CH2C(O)CHCHCHCH adsorbed on Pt(111)
functional: rev-vdW-DF2
remark: this method missed its lab check
ΔE<sub>f</sub> (vs. CH<sub>4</sub>(g), H<sub>2</sub>O(g), H<sub>2</sub>(g)): 5.67 eV

cluster of 6 platinum atoms on an octahedrally coordinated (1T) PtSe<sub>2</sub> monolayer, minimum-energy configuration found, non-reacted with the surface
functional: PBEsol
remark: the same calculation in r2SCAN+rVV10 missed its lab check; rests on an intact structure that is metastable against reacting with the surface
binding energy per atom relative to isolated adatoms (positive = bound): 1.01 eV
E<sub>detach</sub> (one atom to an isolated adatom): 1.64 eV
E<sub>f</sub>/atom, referenced to the bulk metal: 1.74 eV
energy to split into supported clusters of 4 and 2 atoms: 2.44 eV
energy to split into supported clusters of 3 and 3 atoms: 2.54 eV

gaseous SeCl(NEtMe), name: chloro(ethylmethylamido)selenium
functional: G0W0@ωB97X-D3(BJ)//ωB97X-D3(BJ)
remark: not checked against measurements
binding energy of occupied level 15, counted from the highest, with levels of like energy grouped: 21.5 eV
binding energy of occupied level 16, counted from the highest, with levels of like energy grouped: 22.5 eV
binding energy of occupied level 17, counted from the highest, with levels of like energy grouped: 24.5 eV
binding energy of occupied level 18, counted from the highest, with levels of like energy grouped: 25.1 eV
binding energy of occupied level 19, counted from the highest, with levels of like energy grouped: 28.8 eV

single Mn adatom at a type-A step edge (square microfacet) of Os(0001)
functional: transition-state theory on RPBE with r²SCAN+rVV10's prefactor
remark: the same calculation in r2SCAN+rVV10 missed its lab check on barriers
adatom jump rate per path on the terrace at 25 °C: 2e+09 s⁻¹
adatom jump rate per path on the terrace at 100 °C: 8.4e+09 s⁻¹
adatom jump rate per path on the terrace at 250 °C: 4.2e+10 s⁻¹
adatom jump rate per path on the terrace at 400 °C: 1e+11 s⁻¹

amorphous phase of In-Ga-Zn-O with 1:4:1 cation stoichiometry, O atom (bonded to 1 In, 1 Ga and 1 Zn; 3.74 Å from the defect) at an O vacancy (charge 0; the missing O was bonded to 1 In and 2 Ga; nearest metals Ga at 1.3 Å, In at 1.9 Å, Ga at 2.0 Å, Zn at 3.3 Å and Ga at 3.4 Å)
functional: r2SCAN
remark: not checked against measurements; a learned potential made the glass; with the core hole its sign may differ
initial-state contribution to the O 1s binding energy shift from the average over O atoms in the defect-free film: -0.57 eV
change in the atom's initial-state O 1s binding energy on introducing the defect: -0.07 eV

interstitial O at the metastable form of the coincidence interface of IrAl(110) with O-terminated α-quartz SiO2(0001), 1.27 nm² of interface per solute atom, surface cell ratio 10:6, relative rotation 0°, residual SiO<sub>2</sub> strain 1.4% / -0.6%
functional: PBEsol
remark: the same calculation in r2SCAN missed its lab check; an idealized interface, with no sites tried inside the SiO2; the partner has distorted; the clean interface may be only metastable; the conductor would break within itself first; the fracture surfaces are metastable; the bare oxygen-rich face may have a lower form
Δ(2γ_int) per solute atom in the Rice-Wang model, solute on the IrAl fracture surface (negative = embrittling): -2.13 eV

Os + Tl system (two neutral atoms in free space), ΔE = E<sub>pair</sub> − ΣE_atom, lowest electronic state identified
functional: scalar-relativistic PBE0
remark: not checked against measurements; lacks spin-orbit coupling, which matters here
V(r = 2 Å): 2.951 eV
V(r = 2.2 Å): -0.324 eV
V(r = 2.4 Å): -1.712 eV

amorphous phase of In-Ga-Zn-O with 2:3:1 cation stoichiometry, Ga atom (bonded to 5 O; 3.97 Å from the defect) at an O vacancy holding one H (charge -1; as H on metal; the missing O was bonded to 3 In; nearest metals In at 1.8 Å, In at 2.3 Å, In at 2.5 Å, Zn at 2.9 Å and Ga at 3.0 Å)
functional: r2SCAN
remark: not checked against measurements; a learned potential made the glass; metals trap two of the electrons, and in HSE06 such forms are almost never as stable as charge +1; without the cell's charged background, about 0.2 eV higher per unit of positive charge; with the core hole its sign may differ
initial-state contribution to the Ga 1s binding energy shift from the average over Ga atoms in the defect-free film: -0.52 eV
change in the atom's initial-state Ga 1s binding energy on introducing the defect: 0.08 eV

4H-silicon carbide (#186), defect pair of substitutional Sc on the Si site and substitutional Sc on the Si site, 4H polytype, charge -1, spin 1/2, on the quasi-cubic site of Si and the quasi-cubic site of Si, about C1 symmetry, nucleus: C with 4 Si at 1.89 to 1.92 Å, 3.02 Å from the atom with the most spin
functional: HSE06
¹³C isotropic hyperfine parameter a<sub>iso</sub>: 9.25 MHz
axial component b of the carbon-13 hyperfine tensor (A∥ = a + 2b): 3.82 MHz
net spin within the atom's Voronoi cell: 0.033 electrons
site-projected net spin of s character (PAW sphere): 0.002 electrons
p-orbital spin population in the atom's PAW sphere: 0.019 electrons

rutile tin dioxide, substitutional Zn on the Sn site, charge -1, spin 1/2, about Cs symmetry, nucleus: Sn with 6 O at 2.02 to 2.09 Å, 4.82 Å from the atom with the most spin, mean of 2 alike
functional: DD-PBE0 on HSE06 geometries
net spin within the atom's Voronoi cell: 0.000 electrons

amorphous phase of In-Ga-Zn-O with 1:3:6 cation stoichiometry, Ga atom (bonded to 4 O; 3.92 Å from the defect) at an O vacancy (charge 0; the missing O was bonded to 2 Ga and 2 Zn; nearest metals Ga at 1.5 Å, Zn at 1.6 Å, Zn at 2.3 Å, Ga at 2.7 Å and Ga at 3.5 Å)
functional: r2SCAN
remark: not checked against measurements; a learned potential made the glass; with the core hole its sign may differ
initial-state contribution to the Ga 1s binding energy shift from the average over Ga atoms in the defect-free film: -0.40 eV
change in the atom's initial-state Ga 1s binding energy on introducing the defect: -0.01 eV

C (Fd-3m), Be on C's site, charge +1, 3 unpaired electrons, no free-carrier scattering, 1e20 defects/cm³, 300 K, relaxation-time approximation
functional: PBEsol (partly with r²SCAN force constants) + T-matrix and Boltzmann transport
remark: the same calculation in r2SCAN missed its lab check on dopants that give free carriers; leaves out scattering by the defect's spin or reorientation; from a small supercell, whose images affect the defect strongly
ν at 50% cumulative κ<sub>L</sub>: 7.2 THz
phonon MFP Λ at κ<sub>cum</sub>/κ<sub>L</sub> = 50%: 890 nm

ordered Ga<sub>0.25</sub>Al<sub>0.75</sub>P (#215), substitutional Mg on the Al site, ordered alloy
functional: HSE06
remark: a further charge may be stable; not checked against measurements
maximum stable charge state, q<sub>max</sub>: 0.00 e
lowest stable charge state: -1 e

wurtzite gallium nitride, defect pair of substitutional Fe on the Ga site and substitutional Zn on the Ga site, most stable configuration of each charge state
functional: DD-r²SCAN
remark: not checked against measurements
P<sub>min</sub> (q = 0), lowest principal value of the elastic dipole tensor P<sub>ij</sub> (P > 0 for expansion): -1.2 eV
second-largest principal component of the elastic dipole tensor for charge state 0 (positive if the defect expands the lattice): 4.3 eV
largest principal value of the elastic dipole tensor in charge state 0 (positive for lattice expansion): 4.8 eV

reaction Ru(C2H5)Cp(CO)2* → Ru(C2H5)Cp(CO)* + CO* on Ru(10-15) precovered with 4.1 C2H5 per nm², supercell area of 1.69 nm²
functional: RPBE//rev-vdW-DF2
remark: the reactant is unbound in this method, so this means little
energy barrier for the surface reaction from the adsorbed initial state: 0.29 eV

one nitrogen atom introduced into the amorphous Ta<sub>50</sub>N<sub>32</sub>O<sub>18</sub> structure, avg. over cells, w/o ZPE
functional: PBEsol on rescaled r²SCAN geometries
remark: not checked against measurements; a site's energy may be too low, if the glass itself settled; a most stable site has a host atom moved to another place, and a lower one may have been missed; a cell of the glass isn't fully settled; a learned potential made the glass
lowest site solution energy per atom referenced to gaseous N<sub>2</sub>: -2.35 eV

indium gallium oxide (amorphous, 2 In per 1 Ga), In atom (bonded to 6 O; 3.05 Å from the defect) at interstitial H (charge +1; as a hydroxyl; nearest metals Ga at 2.4 Å, In at 2.6 Å, Ga at 2.8 Å, Ga at 2.9 Å and In at 3.0 Å)
functional: LAK on r²SCAN geometries
remark: such values missed their lab check, which had only other elements; a learned potential made the glass
QCC C_Q for In-115: 224 MHz

surface reaction SiH<sub>3</sub>N(CH<sub>3</sub>)<sub>2</sub>(a) → SiH<sub>2</sub>N(CH<sub>3</sub>)<sub>2</sub>(a) + H(a) on the Si termination of TaSi<sub>2</sub>(10-12) in the presence of 11.8 preadsorbed Si atoms per nm², supercell area of 1.53 nm²
functional: harmonic transition-state theory on rev-vdW-DF2
remark: this method missed its lab check on clean surfaces' barriers; the saddle has no imaginary mode on a rigid slab; may be too fast, as any rise to the separated fragments isn't counted
log10(k<sub>1</sub>/s⁻¹), forward step, T = 200 °C: 5.8
log10(k<sub>1</sub>/s⁻¹), forward step, T = 300 °C: 6.8
log10(k<sub>1</sub>/s⁻¹), forward step, T = 400 °C: 7.6
reactive sticking coefficient at 300 °C (log10): -2.1

amorphous In-Ga-Zn oxide (In:Ga:Zn = 3:1:1), In atom (neighbours O at 2.02, 2.05, 2.07 and 2.16 Å; nearest metal Zn at 2.84 Å; 2.59 Å from the defect) at an O vacancy (charge +2; the missing O was bonded to 3 In and 1 Zn; nearest metals In at 2.5 Å, In at 2.6 Å, Zn at 2.7 Å, In at 2.9 Å and In at 3.4 Å)
functional: r²SCAN ΔSCF
remark: not checked against measurements; a learned potential made the glass; without the cell's charged background, about 0.2 eV higher per unit of positive charge
ΔBE(In 3d) relative to the In mean in the defect-free film: 0.50 eV

reaction SiH3CH3* → CH3* + SiH3* on Ni-terminated δ-Ni2Si(100) (axes b < a < c) precovered with 5.7 Cl per nm², supercell area of 1.05 nm²
functional: rev-vdW-DF2
remark: this method missed its lab check on clean surfaces' barriers; the layer rearranges into a higher form than its reference, and a lower one may exist; the barrier may be too low, as DFT didn't follow the whole path; the clean surface's value is doubtful
TS energy shift, covered minus clean surface, gas-referenced: 0.74 eV

O diffusion along the coincidence interface of Mo(110) with two sheets of graphene, 16:22 coincidence cell, 6.2° rotation, graphene strained -0.1% and -2.6%
functional: RPBE+D4
remark: the same calculation in r2SCAN missed its lab check; an idealized interface; its electronic state is unsure; its dispersion energy is unsure
barrier to interstitial diffusion of O along [-111]: 1.43 eV
barrier to interstitial diffusion of O along [1-12]: 1.43 eV

amorphous CaMgSi2O6, one He atom, at one cell's bottleneck, in a ring of 2 Mg, 3 Si and 5 O atoms, centred 1.86 Å from the nearest atom of the undisturbed glass, closest contact He to O 2.12 Å
functional: r²SCAN on r²SCAN+rVV10 geometries
remark: not checked against measurements; a learned potential made the glass
activation energy for permeation, from the gas phase to the top of the easiest path through the glass: 1.11 eV
diffusion activation energy E<sub>D</sub> (maximum along the most favourable pathway through the glass, measured from the most stable site): 0.96 eV

surface reaction CCCHCHCHCO_ads → CHCHCHCC_ads + CO_ads over Ir(100)
functional: RPBE//rev-vdW-DF2
remark: not checked against measurements
Δ<sub>r</sub>E for separately adsorbed species: -1.36 eV

Al–O cleavage reaction Al(OH)<sub>2</sub>(H<sub>2</sub>O)–OSi(OH)<sub>3</sub> + H<sub>2</sub>O<sub>2</sub> in water (aluminum silicate cluster model, O–O bond unbroken), 1 M etchant, 3 more waters treated explicitly, bond from the metal to the incoming group forms first
functional: r²SCAN-D4/SMD//B3LYP-D4
remark: this method missed its lab check; includes the metal's uptake of water; the metal may hold too few waters; forms with a further bridge, which can be much lower, were left out
ΔG‡ for H transfer via TS3 measured from the separated reactants at 25 °C: 15.6 kJ mol⁻¹